Simulation summary

At the RPBE on rescaled r2SCAN geometries level, a freestanding 1.47-nm-diameter nanowire oriented along the [110] direction of aluminum (space group Fm-3m, no. 225) (30 atoms per repeat) (remark: this method missed its lab check on elements' work functions) shows a work function of 4.10 eV.

According to PBEsol on rescaled r2SCAN geometries, a free-standing 1.42 nm thick (110) film of NiAl (space group Pm-3m) (7 atomic layers) (remark: this method missed its lab check on elements' work functions) has a work function of 4.83 eV.

At the rev-vdW-DF2 level, an adlayer of Cp on Si-terminated tetragonal MoSi2(112) (1.65 nm² cell) (remark: the surface itself rearranges) shows a work function (5.4 per nm²) of 4.24 eV and a mean Bader charge per adsorbate (5.4 per nm²) of -0.62 e.

At the rev-vdW-DF2 level, an adlayer of atomic Sc on Sc/Si-terminated ScSi(010) (axes c < a < b) (1.16 nm² cell) (remark: lies above a mixture of thinner and denser layers in rev-vdW-DF2) shows a work function (3.4 per nm²) of 3.13 eV and a work function (8.6 per nm²) of 3.21 eV.